Simulation summary

GGA-PBEsol run on tetragonal TiBaO3, -1.6% biaxial strain in the (110) plane finished: energy relative to the unstrained cell = 6.012 meV/atom, mean in-plane stress, positive in tension = -4.913 GPa